{"formula": "ZrMnGe", "sg": "P-62m", "case": "on the lattice of TaMnGe", "xc": "DFT-PBEsol", "average nearest-neighbor distance ⟨dNN⟩ [Å]": 2.471, "average distance from the Zr site to its 11 nearest neighbors [Å]": 2.764}